DFT results

Task: estimate the r2SCAN meta-GGA result for Hf$_{4}$Ti$_{2}$Al$_{3}$N$_{3}$ in C2/c, monoclinic.
Answer: DOS at the Fermi level (SOC included) 0.37 per eV per atom and atomization energy per atom with SOC 6.08 eV atom⁻¹

Q: What does r2SCAN meta-GGA give for Sc$_{2}$MgAu$_{4}$Ga in R$\bar{3}$m, rhombohedral?
A: The DOS at the Fermi level (SOC included) is 0.37 per eV per atom.